a-InGaZnO$_4$ (low density, 5.24 g/cc), O atom (bonded to 3 In and 1 Ga at 2.06 to 2.30 Å), quenched, defect-free, sample ID 5
functional: LAK on r2SCAN geometries
remark: such values missed their lab check; a learned potential made the glass
¹⁷O C_Q: 2.34 MHz

6-atom aluminum nucleus on α-cristobalite SiO$_2$(101) bearing 4.9 single (non-geminal) silanols per nm², lowest-energy structure found, unreacted with the surface
functional: r2SCAN+rVV10
remark: this method missed its lab check; may include a change of the surface itself; rests on an intact structure that is metastable against reacting with the surface
−E$_{form}$ per atom of the adsorbed cluster, relative to isolated adatoms (positive = stable): 1.58 eV
single-atom removal energy, referenced to an isolated adatom on the surface: 2.59 eV
excess energy per atom relative to the bulk metal: 1.44 eV
cluster binding energy per atom with respect to atoms in vacuum (> 0 if bound): 2.30 eV
reaction energy for dissociation into adsorbed fragments of 4 and 2 atoms: 3.56 eV
reaction energy for dissociation into adsorbed fragments of 3 and 3 atoms: 3.26 eV